Crystal	System	Theory	Remark	Result
amorphous ternary oxide containing indium and zinc in a mole ratio of 5 to 1	Zn atom (bonded to 5 O; 3.80 Å from the defect) at an O vacancy (charge +2; the missing O was bonded to 4 In; nearest metals In at 2.1 Å, In at 2.2 Å, In at 2.4 Å, In at 2.8 Å and In at 3.6 Å)	HSE06 on r²SCAN geometries	such values missed their lab check; a learned potential made the glass	⁶⁷Zn C_Q 29.7 MHz
hexagonal La2O3	diffusion of lanthanum-site boron via lanthanum vacancies, path: the lowest for long-range travel within one plane, charge -3	hybrid DFT (HSE06)	a rival form or path lies close; not checked against measurements	minimum eigenvalue of ΔPij = Pij(saddle) − ⟨Pij(ground state)⟩, averaged over orientations, P being the elastic dipole tensor (positive for expansion) -13.6 eV; middle eigenvalue of ΔP = P_saddle − ⟨P_ground state⟩, with ⟨ ⟩ the average over orientations (positive for lattice expansion) -6.0 eV; largest principal value of the saddle-point elastic dipole tensor relative to the orientationally averaged ground-state dipole tensor (positive for lattice expansion) 5.5 eV
P42/nmc-phase Hf0.5Zr0.5O2 with 6.25% Y cation substitution, charge-compensated by vacancies on 1.56% of O sites, plus uncompensated vacancies on another 3.12% of O sites	fully relaxed, single Hf15Zr15Y2O61 SQS	r²SCAN+rVV10	-	average volume per cation 33.30 Å³
amorphous HfO2 with 6.7 OH/nm²	reaction C4H12NSi* + H2 → C4H13NSi + H* at a full inhibitor layer of bis(dimethylamino)dimethylsilane (bound by SiMe2(NMe2)2 + H* → SiC4H12N* + C2H7N; 1.7 per nm²), supercell area 1.19 nm², p_gas = 10 Pa	transition-state theory on ωB97M-V//r²SCAN+rVV10	r2SCAN+rVV10 missed its lab check on layers' densities and losses; from a constrained structure, not a true saddle; one patch of a glass that a learned potential made; with estimated vibrations	log k (base 10, k in s⁻¹) for the surface reaction from the adsorbed state at 250 °C -18.1